{"compound": "a-Al2O3/a-InGa3Zn2O8 stack", "system": "Al atom (bonded to 5 O at 1.76 to 2.04 Å; 2.2 Å from the defect's centre; 2.5 Å into the amorphous Al2O3 from the interface) at an O vacancy (charge +2; 1.9 Å into the amorphous Al2O3 from the interface) in a stack", "method": "r2SCAN ΔSCF on HSE06 geometries", "remark": "atoms' shifts narrowly missed their lab check; one small model of the interface; the frozen core made Al's shifts 12% off in test molecules", "Al 2p core-level shift with respect to the mean binding energy in the interior of a-Al2O3 without the defect [eV]": 1.40}
{"compound": "Al2O3 on Si(001)", "system": "Al atom (bonded to 5 O at 1.75 to 1.98 Å; 2.5 Å from the defect's centre; 2.0 Å into the amorphous Al2O3 from the interface) at an O vacancy with added 2 H (charge +2; 1.0 Å into the amorphous Al2O3 from the interface) in a stack", "method": "PBEsol ΔSCF on HSE06 geometries", "remark": "atoms' shifts narrowly missed their lab check; one small model of the interface; includes a wider rearrangement of the stack; the passivant doesn't stay bonded at the defect; the frozen core made Al's shifts 12% off in test molecules", "Al 2p core-level shift with respect to the mean binding energy in the interior of a-Al2O3 without the defect [eV]": 0.08, "initial-state (IS) core-level shift ΔEIS of Al 2p, with the mean binding energy inside the defect-free amorphous Al2O3 taken as zero [eV]": 0.51, "Al 2p final-state shift, referenced to the mean peak position in the interior of the pristine amorphous Al2O3 [eV]": -0.43}
{"compound": "wurtzite AlN", "space_group": "P63mc", "system": "Ca on Al's site next to S on N's site, charge 0, atom: Al with 3 N at 1.85 to 1.87 Å and 1 S at 2.18 Å, 2.2 Å from the defect", "method": "PBEsol ΔSCF on r2SCAN geometries", "remark": "such values missed their lab check, which had only other elements", "ΔEB(Al 2p) relative to the perfect crystal [eV]": 0.25}